formula  space group  functional  bulk modulus [GPa]
trigonal CdZn₅S₄Se₂  P3m1  DFT-PBEsol  69
TaTi4VC3  P3m1  PET-OMat-S (machine-learned potential)  159
trigonal Ti₃CuAl₂  P3m1  PET-OMAD-S (machine-learned potential)  94
Mg2ScPd  F-43m  DFT-HSE06  71
CaNiGeSi2  I4mm  DFT-HSE06  97
CaZnSi  C2/m  PET-MAD-S 1.6 (machine-learned potential)  63
orthorhombic MoZn₃  Pmm2  DFT-PBEsol  134
cubic BaSn₃Te₄  Pm3̄m  DFT-PBEsol  43
cubic MgIrRhAl  F4̄3m  DFT-PBEsol  188
rhombohedral Hf₂In₂N  R3̄m  DFT-PBEsol  120
cubic AgAu₄Sn  F4̄3m  DFT-PBEsol  123
rhombohedral ordered ZnS₀.₂₅Se₀.₅Te₀.₂₅  R3m  PET-OMat-S (machine-learned potential)  53